Computed values

| compound | system | method | remark | E_t − E_v (+2/0), Si [eV] | E_t − E_v (+1/0), Si [eV] |
|---|---|---|---|---|---|
| N_Si with additional H near the SiO₂/Si(001) interface of model 2 | 0.8 Å into the amorphous SiO2 from interface 1 | HSE06 hybrid DFT | one site in one model; one charge is only metastable; includes a wider rearrangement of the stack; its rebonding leaves an atom further out short of a bond; its depth differs with its charge; this method missed its lab check | -0.54 | -1.17 |